Simulation summary

CsZnInBr2Cl4 in C2, No. 5 / r²SCAN (remark: without LO-TO splitting) / highest optical phonon frequency at Γ: 271 cm-1
TaMoAs2 in Imm2, No. 44 / PET-OMAD-S (machine-learned potential) (remark: without LO-TO splitting) / highest optical phonon frequency at Γ: 274 cm-1
Al4BAs4Sb in R3m, No. 160 / GGA-PBEsol (remark: without LO-TO splitting) / highest optical phonon frequency at Γ: 613 cm-1
Nb2PtPd in P4/mmm, No. 123 / PET-OMat-S (machine-learned potential) (remark: without LO-TO splitting) / highest optical phonon frequency at Γ: 233 cm-1
MgIr2Sn2 in P-3m1, +0.75% biaxial strain in the (11-20) plane / PET-OMat-S (machine-learned potential) (remark: without LO-TO splitting) / highest optical phonon frequency at Γ: 286 cm-1
TiAgB in Cmcm, No. 63, biaxially strained by +1.2% in the (100) plane / GGA-PBEsol (remark: without LO-TO splitting) / highest optical phonon frequency at Γ: 812 cm-1
SrZnSi in P6_3/mmc, No. 194 / r²SCAN (remark: without LO-TO splitting) / highest optical phonon frequency at Γ: 293 cm-1
TaO in R-3m, No. 166, pressurized to 8 GPa / LDA (remark: without LO-TO splitting) / highest optical phonon frequency at Γ: 393 cm-1
Mg4GeS2O3 in Cm, No. 8 / r²SCAN (remark: without LO-TO splitting) / highest optical phonon frequency at Γ: 623 cm-1
TaPt in Pmma, No. 51, +1% axial strain in the [001] direction / EAM (force field) (remark: doubtful: it relaxed to a cell whose proportions differ from the given one's by over 8%; without LO-TO splitting) / highest optical phonon frequency at Γ: 162 cm-1
WFe2Ni in P4/mmm, No. 123, pressurized to 7.5 GPa / EAM (force field) (remark: doubtful: it relaxed to a cell whose proportions differ from the given one's by over 8%; without LO-TO splitting) / highest optical phonon frequency at Γ: 332 cm-1
Y2Rh4AlGa3 in Amm2 / GGA-PBEsol (remark: without LO-TO splitting) / highest optical phonon frequency at Γ: 363 cm-1